Computed values

Q: What does r2SCAN give for RuLiNa3O5 in No. 2?
A: The shortest Ru–O distance is 1.83 Å, the shortest Li–O distance is 1.98 Å and the shortest Na–O distance is 2.25 Å.

Q: What does r2SCAN+rVV10 give for YbAgCs2Br6 in No. 225?
A: The shortest Yb–Br distance is 2.75 Å, the shortest Ag–Br distance is 2.79 Å and the shortest Cs–Br distance is 3.91 Å.

Task: estimate the r2SCAN+rVV10 shifted to the HSE06 gap result for SnHfK2S4 in No. 10.
Answer: refractive index at 589 nm normal to the ab plane 2.47, refractive index along the b axis at 589 nm 3.14 and refractive index at 589 nm for light polarized along a 4.34

Task: estimate the r2SCAN result for ZnHf in No. 63.
Answer: hyperbolic spectral bandwidth Δ(ħω) 0.00 eV and average interband ε₂ between 800 and 2500 nm 26

Task: estimate the r2SCAN result for β-RuP4 in P-1.
Answer: slope of Eg versus pressure 4.8 meV/GPa, calculated V(dE_g/dV) -0.76 eV, calculated dE_g^dir/d ln V -0.72 eV and modulus of hydrostatic compression 157 GPa

Q: What does r2SCAN give for PuZn3Cs2F12 in No. 166?
A: The Pu magnetic moment is 3.54 μB.

Q: What does r2SCAN give for Zr8Co2Ru in C2/m?
A: The average volume per atom is 20 Å³/atom.

Task: estimate the r2SCAN result for FrTlS2O8 in No. 148.
Answer: O 2p orbital occupancy per atom 4.9 and mean energy of the filled oxygen 2p states measured from the valence band edge -2.59 eV

Q: What does r2SCAN+rVV10 give for K2HfO6H6 in No. 148?
A: The energy separation between the two highest valence bands is 0.00 eV.

Task: estimate the r2SCAN+rVV10 result for C12H12NO2P in No. 4.
Answer: O 2p orbital occupancy per atom 4.8, mean energy of the filled oxygen 2p states measured from the valence band edge -2.96 eV, N 2p orbital occupancy per atom 3.7 and mean energy of the filled nitrogen 2p states measured from the valence band edge -4.17 eV

Q: What does r2SCAN+U give for UMgCsF6 in No. 74?
A: The avg. Bader charge (Cs) is 0.93 e, the avg. Bader charge (Mg) is 1.79 e, the avg. Bader charge (U) is 2.38 e and the avg. Bader charge (F) is -0.85 e.

Q: What does r2SCAN+U give for NiZnMg30O32 in No. 123?
A: The effective density of states in the valence band at room temperature is 1.4e+20 per cm³, the separation of the two highest valence bands in the VBM spin channel is 0.00 eV and the absolute VBM↑–VBM↓ separation is 0.29 eV.